DFT results

formula, space group, method, remark, energy of formation [eV per atom]
lithium aluminum selenide, "P-3m1, no. 164", r²SCAN+SOC, doubtful: it includes the strain energy of another functional's geometry, -1.19
PbGe3, "C2/m, no. 12", DFT-HSE06, -, 0.19
MoNi4, I4/m, DFT-HSE06, -, 0.10
Sc4As3Sb, Cmmm, DFT-r2SCAN, -, -1.46
TiSc2N, "Immm, no. 71", DFT-HSE06, -, -1.03
AgSrBr6, "P-1, no. 2", PET-OMAD-S (machine-learned potential), -, -1.01
ZnCoSb, "F-43m, no. 216", MACE-MPA-0 (machine-learned potential), -, -0.06
Bi4SSeTe4, "Pm, no. 6", LAK, doubtful: it includes the strain energy of another functional's geometry, -0.17
PtZr3S4Se4, "P3m1, no. 156", r²SCAN+D3(BJ), -, -1.33
CuAuMg4, "I422, no. 97", DFT-r2SCAN, -, -0.28
AlAg2, "P-62m, no. 189", PET-OMAD-S (machine-learned potential), -, -0.11
AuIrY2C, "P4/mmm, no. 123", DFT-r2SCAN, -, -0.84
Mg2Cs2PAs, "P4mm, no. 99", DFT (LDA), doubtful: it includes the strain energy of another functional's geometry, -0.79
SnGeSe2, "Cm, no. 8", DFT-r2SCAN, -, -0.28
In2Ga2AlP5, I-4m2, PET-OMAD-S (machine-learned potential), -, -0.34
HfSSe, Pmn21, rev-vdW-DF2, doubtful: it includes the strain energy of another functional's geometry, -1.53
Al3Cu2ZnZr2Sc, "Amm2, no. 38", DFT-r2SCAN, -, -0.44
Co2W, "Immm, no. 71", PET-OMat-S (machine-learned potential), -, 0.04
Nb5Ni, Cmmm, DFT-HSE06, -, 0.01
Ga3B2As4Sb, Cm, DFT (LDA), doubtful: it includes the strain energy of another functional's geometry, 0.01
Pt4S5Te3, "P3m1, no. 156", rVV10, -, -0.33
CaSrO2, "I41/amd, no. 141", SevenNet-l3i5 (machine-learned potential), -, -2.81
Zr3Pd4As4, I-42m, r²SCAN+SOC, -, -0.82
SnInSb, "P63mc, no. 186", DFT (LDA), doubtful: it includes the strain energy of another functional's geometry, 0.02